DFT results

Pt5Cu [P-62m]; SevenNet-l3i5 (machine-learned potential); θ_D from the mean sound velocity: 219.9 K